PW6B95-D3(BJ)//ωB97X-D3(BJ) gives the gas-phase protolysis NbClF4 + HCl → NbCl2F3 + HF (remark: the same calculation in ωB97M-V missed its lab check on activation energies) an activation enthalpy at 298 K (from separated reactants, singlet path) of 27.2 kJ/mol.

transition-state theory on r2SCAN+rVV10 predicts that an isolated Ni adatom at the B-type step (triangular microfacet) on Cu(111) (remark: this method missed its lab check on barriers; the prefactor is assumed, and may be tenfold off; only a scale, as the barrier is under 3 kT) has a rate per path of descending the step by exchange (400 °C) of 1.6e+11 s⁻¹.

rev-vdW-DF2 gives the band of the bend of CH bonded to two C and Hf (mixed with the C-C stretch of CH bonded to two C and Hf; the 3rd highest in wavenumber of 6 such; 2 modes per cell) at the reacting site before the step O-Hf(C5H5)(NMe2)(OH)* + H2O → O-Hf(C5H5)(OH)2* + HNMe2 (earlier: HfCp(NMe2)3 binds at O-H and loses NMe2 as HNMe2, then H2O replaces the grafted group's NMe2 with OH, releasing HNMe2) on Q³ α-cristobalite SiO2(101) surface (4.9 SiOH nm⁻²) (1.6 nm² supercell) (remark: not checked against measurements) an infrared intensity (per cell, field normal to the surface) of 0.3 km/mol.

r2SCAN predicts that an O atom (bonded to 1 In and 2 Ga; 2.78 Å from the defect) at interstitial H (charge +1; as a hydroxyl; nearest metals Ga at 2.3 Å, Ga at 2.6 Å, In at 2.7 Å, Ga at 2.8 Å and In at 3.0 Å) in non-crystalline In–Ga–Zn oxide with [In]:[Ga]:[Zn] = 1:2:1 (remark: not checked against measurements; a learned potential made the glass; without the cell's charged background, about 0.2 eV higher per unit of positive charge; with the core hole its sign may differ) has an initial-state O 1s binding-energy shift (relative to its element's mean in the defect-free film) of -0.05 eV and an initial-state O 1s binding-energy shift (relative to the same atom without the defect) of 0.34 eV.

HSE06 on r2SCAN geometries predicts that an In atom (bonded to 5 O; 3.54 Å from the defect) at an O vacancy (charge +2; the missing O was bonded to 3 In; nearest metals In at 2.2 Å, In at 2.5 Å, In at 3.1 Å, Ga at 3.5 Å and In at 3.5 Å) in non-crystalline In–Ga–Zn oxide with [In]:[Ga]:[Zn] = 3:1:1 (remark: such values missed their lab check, which had only other elements; a learned potential made the glass) has a quadrupole coupling C_Q of ¹¹⁵In of -193 MHz.

ωB97X-D3(BJ) predicts that gaseous S(OiPr)2⁺ (doublet, cation of: diisopropoxosulfur) has a shortest S-O distance (center to ligand) of 1.527 Å, a longest S-O distance (center to ligand) of 1.554 Å and a O-S-O angle of 105 degrees.

r2SCAN+rVV10 with HSE06 band edges gives a P-for-S substitution (PS) in Ge4Se3S (space group P-1) (ordered phase of the alloy, optimal growth conditions for incorporation, chemical potentials of -0.09 eV (P) and -0.6 eV (S) relative to their elemental references) (remark: not checked against measurements) a formation energy with Fermi level at valence band top (charge +1) of 1.26 eV, a formation energy with Fermi level at valence band top (charge -1) of 1.12 eV and a formation energy with Fermi level in mid gap of 0.39 eV.

r2SCAN ΔSCF on r2SCAN+rVV10 geometries gives an F atom (bonded to C; one of 6 alike) of intact adsorbed hexafluoroacetylacetone (enol) on clean (100) surface of TiN (adsorption density 0.86 nm⁻²) (remark: not checked against measurements; at best metastable, as a reacted form is lower) a core-level F 1s binding-energy shift (relative to F bonded to C in gaseous Hhfac, a mean over 6 such atoms, after adding the adsorbate-free surface's work function) of -3.64 eV, an initial-state part of the F 1s shift (relative to F bonded to C in gaseous Hhfac, a mean over 6 such atoms, after adding the adsorbate-free surface's work function) of -1.74 eV and a final-state (screening) part of the F 1s shift (relative to F bonded to C in gaseous Hhfac, a mean over 6 such atoms, after adding the adsorbate-free surface's work function) of -1.90 eV.